DFT results

Q: What does PBEsol on r2SCAN geometries give for H on O's site (1.9 Å into the orthorhombic Hf0.5Zr0.5O2 from the electrode's outer plane that the polarization points towards; nearest its centre are H at 0.0 Å, Hf at 2.0 Å and Ti at 2.0 Å) in a stack of orthorhombic Hf0.5Zr0.5O2 sandwiched between two TiN(111) electrodes with 5.6 extra O/nm² (remark: atoms' shifts narrowly missed their lab check; one small model of the interface; the oxide has a head-to-head domain wall)?
A: The change in O 1s binding energy on introducing the defect (initial-state model, single atom, lower in value of 2 kinds of site 2.7 Å from the defect centre) is -0.17 eV, the defect-induced chemical shift of the oxygen 1s binding energy (initial state, one atom, higher-valued of 2 environments at 2.7 Å from the defect centre) is -0.03 eV, the initial-state Ti 2p binding energy shift due to the defect, for a single atom 2.8 Å from the defect centre is -0.24 eV, the initial-state O 1s binding energy shift due to the defect, for a single atom 2.8 Å from the defect centre is -0.09 eV, the initial-state N 1s binding energy shift due to the defect, for a single atom 3.1 Å from the defect centre is -0.02 eV and the initial-state Hf 4f binding energy shift due to the defect, for a single atom 3.2 Å from the defect centre is -0.09 eV.

Task: estimate the PBEsol on HSE06 geometries result for a Si dangling bond (backed by three C) with added SH (charge +1; spin moment 1 μB; 0.7 Å into the amorphous SiO2 from the interface at the Si face (0001) of 4H-SiC; nearest its centre are S at 0.8 Å, H at 1.3 Å and Si at 1.7 Å) in a stack of SiO2 on polar 4H-SiC surfaces (remark: atoms' shifts narrowly missed their lab check; one small model of the interface).
Answer: initial-state O 1s binding energy shift due to the defect, for a single atom 3.4 Å from the defect centre 0.78 eV, initial-state Si 2p binding energy shift due to the defect, for a single atom 3.4 Å from the defect centre 0.70 eV, initial-state Si 2p binding energy shift due to the defect, for a single atom 3.5 Å from the defect centre 0.50 eV, initial-state Si 2p binding energy shift due to the defect, for a single atom 3.8 Å from the defect centre 0.47 eV, change in Si 2p binding energy on introducing the defect (initial-state model, single atom, lower in value of 2 kinds of site 4.3 Å from the defect centre) 0.43 eV and defect-induced chemical shift of the silicon 2p binding energy (initial state, one atom, higher-valued of 2 environments at 4.3 Å from the defect centre) 0.52 eV